First-principles data

orthorhombic hafnium(IV) silicate (HfSiO<sub>4</sub>) (space group Cmmm, orthorhombic) was studied in AM05, where its m<sub>h</sub>* (harmonic average over directions) equals 1.655 m0.
trigonal strontium metaniobate (SrNb<sub>2</sub>O<sub>6</sub>) (space group P-31m, trigonal) (-2.4% biaxial strain in (0001), no Poisson relaxation) was studied in DFT (r2SCAN) (remark: doubtful), where its m<sub>h</sub>* (harmonic average over directions) equals 1.298 m0.
Within DFT-PBEsol, monoclinic C<sub>12</sub>H<sub>30</sub>I<sub>4</sub>N<sub>2</sub> (space group C2/m, monoclinic) (remark: doubtful) is found to have a m<sub>h</sub>* (harmonic average over directions) of 7.261 m0.
trigonal Cd2 Mg1 Se3 (space group P3m1, trigonal) was studied in DFT-PBEsol, where its m<sub>h</sub>* (harmonic average over directions) equals 0.245 m0.